Sn4CuS8 in F-43m; DFT-r2SCAN; formation enthalpy -0.46 eV per atom
GaNi4Y in Cmmm; DFT-r2SCAN (remark: metallic, and in good metals electrons carry most of the heat); electronic thermal conductivity LσT at 300 K (Wiedemann–Franz) 55 W m-1 K-1; bulk/shear modulus ratio 2.17; longitudinal speed of sound 5.63 km s⁻¹; transverse wave speed cT 3.01 km s⁻¹; mean sound speed 3.36 km s⁻¹; TD 418 K; amorphous limit of the lattice thermal conductivity 1.1 W m-1 K-1
Ca3Cu2Sb3 in Cmcm, 121Sb Mössbauer spectrum; DFT-r2SCAN; average isomer shift relative to InSb 1.01 mm/s
Fr3FeCl5 in I4/mcm; r²SCAN+U+rVV10; iron site moment 3.49 μ_B